First-principles data

Cl₆FeRu [R3]
functional: DFT-LDA
magnetic moment: 0.8 μ_B/atom

trimagnesium diphosphide [Pn3̄m], (111) surface plane, 10.4 Å film
functional: revPBE+D3
ionisation energy: 3.8 eV

C₃HfNbTa [P3m1], Ti-for-Nb substitution (Ti_Nb), 1 in 4
functional: DFT (PBE)
density of states within about 0.4 eV of the Fermi energy: 0.281 states/eV per atom

rhombohedral germanium monotelluride, (112̄0) surface plane, 8.4 Å film
functional: RPBE
remark: doubtful: it includes the strain energy of another functional's geometry
surface energy: 0.1 J/m2

Rb2NiTe2 [Immm]
functional: DFT (PBE)
calculated VBM–CBM gap: 0.4 eV

SeTe₃W₂ [Pm], neutral Se vacancy (V_Se) (site 1 of 2), 24-atom cell, from the pure elements
functional: PET-OMat-S (machine-learned potential)
remark: doubtful: it includes the strain energy of another functional's geometry
formation enthalpy: 2.7 eV

C₃Ta₂Zr [P3̄m1], Sc-for-Zr substitution (Sc_Zr), 1 in 4
functional: DFT (PBEsol)
substitutional energy: 0.0 eV

Al₃Cu₂ [P3̄m1]
functional: WC
density of states within about 0.4 eV of the Fermi energy: 0.269 states/eV per atom